{"formula": "CSi7", "sg": "I-42m, No. 121", "xc": "hybrid DFT (HSE06)", "calculated band gap [eV]": 0.98}